Simulation summary

| crystal | symmetry | theory | atomic volume [Å3/atom] |
|---|---|---|---|
| trigonal WReS2Te2 | P3m1 | optB88-vdW | 22.0 |
| Mn2NiZnAl4 | Pmmm | PET-OMat-S (machine-learned potential) | 13.4 |